| crystal | case | theory | remark | mean length of the bonds involved in the stretch [Å] |
|---|---|---|---|---|
| amorphous SiO2 with 4.1 OH/nm² | band of the Si-O stretch of OH bonded to Si (mixed with the Si-O stretch of O bonded to Ru and Si; the higher in wavenumber of 2 such; one mode per cell) at the reacting site before the step O-H* + O-Ru(EtCp)* → (O)2Ru* + EtCpH (earlier: Ru(EtCp)(dmpd) binds at O-H and loses dmpd as Hdmpd; dmpd = 2,4-dimethylpentadienyl), cell covering 1.5 square nanometres | rev-vdW-DF2 | one small patch, and a learned potential made the glass | 1.594 |